Simulation summary

With a collision-limit estimate on ωB97M-V//PBE0-D3(BJ), we obtain for the gas-phase reaction NbF5(OH2) → NbF5 + H2O (remark: not checked against measurements) a log10(k∞,max/s⁻¹) at 200 °C of 7.8, a log10(k∞,max/s⁻¹) at 300 °C of 9.3 and a log10(k∞,max/s⁻¹) at 400 °C of 10.3.

Calculations on an O atom (neighbours Ga at 1.82 Å (which has 4 O), Ga at 1.92 Å (5 O), Ga at 1.93 Å (6 O); 2.81 Å from the defect) at an O vacancy (charge +1; the missing O was bonded to 3 Ga; nearest metals Ga at 1.9 Å, Ga at 2.0 Å, Ga at 2.2 Å, Ga at 3.1 Å and Ga at 3.3 Å) in amorphous Ga2O3 with HSE06 on r2SCAN geometries (remark: a learned potential made the glass; this form is never the stable one in HSE06) yield a s-projected atomic spin population (PAW sphere) of 0.005 electrons and a p-projected spin density integrated over the atomic PAW sphere of 0.039 electrons.

Calculations on the reaction Pt(acac)* → Pt(CH3C(O)CHC(CH2)O)* + H* on Si-terminated PtSi(011) (axes b < a < c) (acac: acetylacetonate) with optB88-vdW//rev-vdW-DF2 (remark: the same calculation in rev-vdW-DF2 missed its lab check; the barrier may be too low, as DFT didn't follow the whole path) yield an activation barrier relative to the adsorbed reactant of 1.13 eV.

Calculations on an O atom (bonded to 3 In and 1 Zn; 3.07 Å from the defect) at an O vacancy (charge +2; the missing O was bonded to 1 In and 3 Zn; nearest metals Zn at 1.8 Å, Zn at 2.7 Å, In at 3.1 Å, Zn at 3.5 Å and Ga at 3.6 Å) in amorphous InGaZnO_x (In/Ga/Zn molar ratio 2/1/2) with LAK on r2SCAN geometries (remark: such values missed their lab check; a learned potential made the glass; includes a lasting rearrangement of the glass) yield a ¹⁷O NMR quadrupolar coupling parameter C_Q of 0.64 MHz.